First-principles data

added Sn atom in a-LaAlO₃, charge 0, mean over cells' lowest sites by DFT (r2SCAN) (remark: this method missed its lab check; a learned potential made the glass) -> NN distance around Sn 2.19 Å